Computed values

compound & symmetry & case & theory & remark & result \\
\hline
Ge-doped polar orthorhombic (Pca2_1) Hf$_{0.5}$Zr$_{0.5}$O$_{2}$ with Ge on 6.25% of the cation sites and uncompensated vacancies on 3.12% of the O sites & - & stress-free, one quasi-random Hf15Zr15Ge2O62 cell & HSE06 & not checked against measurements & calculated band gap (counting any defect levels) 3.82 eV \\
melt-quenched amorphous InGaZnO$_{4}$ (quench rate 270 K/ps) & - & O atom (bonded to 1 In and 3 Zn; 3.61 Å from the defect) at an O vacancy (charge +2; the missing O was bonded to 1 In and 2 Zn; nearest metals Zn at 1.9 Å, Zn at 2.3 Å, In at 2.4 Å, Zn at 3.3 Å and In at 3.3 Å) & r2SCAN & not checked against measurements; a learned potential made the glass; without the cell's charged background, about 0.2 eV higher per unit of positive charge; with the core hole its sign may differ & initial-state O 1s binding-energy shift (relative to its element's mean in the defect-free film) 0.27 eV; initial-state O 1s binding-energy shift (relative to the same atom without the defect) 0.04 eV \\
gaseous In(NH2) & - & - & ωB97M-V//PBE0-D3(BJ) & - & ground-state spin multiplicity 1 \\
hexagonal C1 Si1 & No. 186 & B substituting for C at the 90° C-core basal Shockley partial, 4H polytype, Burgers vector 1/3⟨1-100⟩, line along ⟨11-20⟩, glide plane (0001), core structure: glide set, with the double-period reconstruction, one defect per 12.3 Å of line & HSE06 on r2SCAN geometries & the same calculation in r2SCAN missed its lab check in Si & binding energy to the dislocation (positive if they attract, Fermi level 0.49 eV above the valence band) 2.62 eV; binding energy to the dislocation (positive if they attract, Fermi level 2.91 eV above the valence band) 1.28 eV \\
Al-doped antipolar orthorhombic Pbca Hf$_{0.5}$Zr$_{0.5}$O$_{2}$ with 6.25% Al on the cation sites and 1.56% charge-compensating O vacancies on the O sites & - & clamped to the polar phase's (111) plane at +2% biaxial strain, in its own lowest orientation, one quasi-random Hf15Zr15Al2O63 cell & HSE06 on r2SCAN+rVV10 geometries & not checked against measurements & energy relative to the polar Pca21 film 17.5 meV per formula unit \\
solid Gd(C11H20NO2)3 (C11H20NO2 has SMILES COCCN=C(C)C=C([O-])C(C)(C)C) & - & molecular crystal, space group P21/c, 4 formula units per primitive cell & r2SCAN+rVV10//rev-vdW-DF2 & the same calculation in rev-vdW-DF2 missed its lab check on differences between like compounds & static sublimation energy (no vibrations) 187.5 kJ/mol; sublimation enthalpy at 298 K (estimated as the static energy minus 2RT) 182.5 kJ/mol \\
the reaction CH3OH* → CH3* + OH* on Co/Si-terminated CoSi(100) & - & - & rev-vdW-DF2 & this method missed its lab check & activation barrier from the adsorbed reactant 1.43 eV; energy of the transition state relative to the gas-phase reactant 0.60 eV \\
Si$_{36}$N$_{22}$C$_{28}$H$_{54}$ model of a-SiCN:H at 39 at% H & - & reaction Si-H + H2O → Si-OH + H2 of one molecule with one Si-H bond, at one 1.5 Å bond picked for a low transition state, with the attacked Si bonded to 1 H, 1 N and 2 C, and the leaving H to 1 Si & r2SCAN+rVV10 & not checked against measurements; the glass is a bond-switching model & energy of the molecule beside the bond before it reacts (relative to the free gas and the empty glass) -0.47 eV \\
hydroxylated α-cristobalite SiO$_{2}$(101) (single silanols, 4.9 OH/nm²) & - & band of the torsion of OH bonded to Si (2 modes per cell) at the reacting site after the step O-H* + Hf(OMe)4 → O-Hf(OMe)3* + MeOH, 1.6 nm² cell & PBEsol & such values missed their lab check in r2SCAN+rVV10; the product may have lower forms & harmonic wavenumber (intensity-weighted mean) 816 cm-1 \\
CF$_{3}$COOH on an unpassivated Si(100) wafer surface, p(2×2) with buckled dimers & - & coverage 0.85 per nm², reacted: split into C2O2F3 (on Si) and H (on Si), 1 O-H bond opened & rev-vdW-DF2//r2SCAN+rVV10 & the same calculation in r2SCAN+rVV10 missed its lab check; other products may be lower & reactive adsorption energy from the gas (negative if exothermic) -2.62 eV \\
tetragonal Mo1 Si2 & No. 139 & molybdenum self-interstitial & RPBE + defect scattering theory & not checked against measurements; only the initial slope, as a whole at.% may add far less; a host atom left its site as it relaxed; may not be converged with the cell's size & residual resistivity in the dilute limit (averaged over directions) 180 μΩ cm per at.% \\
cyclo-C(O)CCHCH$_{2}$CCHCHCH$_{2}$ adsorbed on Rh(211) & - & - & r2SCAN+rVV10//rev-vdW-DF2 & the same calculation in rev-vdW-DF2 missed its lab check; the slab's lower magnetic state isn't used & formation energy (against H2O(g), CH4(g) and H2(g)) 8.64 eV \\
baddeleyite (ZrO$_{2}$) & - & arsenic at the oxygen position, charge +2, spin 1/2, on the O site with 3 Zr at a mean 2.09 Å, about C1 symmetry, nucleus: Zr with 6 O at 2.05 to 2.21 Å and 1 As at 2.58 Å, 2.58 Å from the atom with the most spin & r2SCAN on HSE06 geometries & this charge is never the stable one; the sign means little, as η is near 1 & quadrupole coupling eQVzz/h of ⁹¹Zr 39.8 MHz \\
reaction Mo((CH3)3CN)2(N(CH3)2)2(g) + 6 H2(g) → Mo(s) + 2 CH3NCH2(g) + N2(g) + 8 CH4(g) & - & - & r2SCAN+rVV10//rev-vdW-DF2 & this method missed its lab check, putting depositions too far uphill & electronic reaction energy -3.03 eV; reaction free energy with each gas at 1 bar (200 °C) -5.91 eV; reaction free energy with each gas at 1 bar (300 °C) -6.58 eV; reaction free energy with each gas at 1 bar (400 °C) -7.22 eV \\
amorphous-phase HfO$_{2}$, θ(F) = 6.7 nm⁻² & - & reaction Hf* + F* + H(Me2amd)(g) → Hf(Me2amd)* + HF(g) (Me2amd = N,N'-dimethylacetamidinate) at a top Hf atom (originally bonded to 5 F and 1 O), 1.19 nm² cell & HSE06-D3(BJ)//r2SCAN+rVV10 & not checked against measurements; one patch of a glass that a learned potential made; the surface is metastable, as it has a lower form & reaction energy of the ligand's uptake -0.11 eV \\
O vacancy near the interface of SiO2 on Si(001) under 1.5% biaxial compression & - & 2.7 Å into the amorphous SiO2 from interface 1, at a site bonded to 2 Si, Fermi level at the VBM of Si, against O2 molecules & HSE06 & one site in one model; not checked against measurements & formation energy (charge 0) 5.36 eV \\